r²SCAN on HSE06 geometries gives a complex of a substitutional scandium impurity at the aluminum site and a substitutional hafnium impurity at the aluminum site in wurtzite aluminum nitride in P6<sub>3</sub>mc (charge 0, spin 1/2, about C1 symmetry, nucleus: N with 3 Al at 1.87 to 1.90 Å and 1 Hf at 2.09 Å, 4.88 Å from the atom with the most spin) (remark: in a test radical the isotropic part was over 25% off the all-electron value) a ¹⁴N isotropic hyperfine coupling constant of 10.9 MHz and a nitrogen-14 anisotropic hyperfine parameter (A∥ − a)/2 of 1.50 MHz.
r²SCAN on HSE06 geometries predicts that nitrogen on the boron site in h-boron nitride in P6<sub>3</sub>/mmc (at the measured lattice, charge -1, spin 1/2, about Cs symmetry, nucleus: N with 2 N at 1.42 Å, part of the defect and with the most spin) (remark: a lower, rearranged state exists; in a test radical the isotropic part was over 25% off the all-electron value) has a ¹⁴N isotropic hyperfine coupling constant of 67.9 MHz and a nitrogen-14 anisotropic hyperfine parameter (A∥ − a)/2 of 37.3 MHz.
PBEsol on HSE06 geometries predicts that F on N's site next to Mg on Ga's site in wurtzite GaN in P63mc (charge 0, spin 1/2, about C1 symmetry, nucleus: N with 4 Ga at 1.94 to 1.95 Å, 1.95 Å from the atom with the most spin) (remark: this charge is never the stable one) has a ¹⁴N isotropic hyperfine coupling constant of 25.2 MHz, a nitrogen-14 anisotropic hyperfine parameter (A∥ − a)/2 of 2.69 MHz, a C<sub>Q</sub>(¹⁴N) of -0.24 MHz and a spin-up minus spin-down electron count in the atom's Voronoi cell of 0.063 electrons.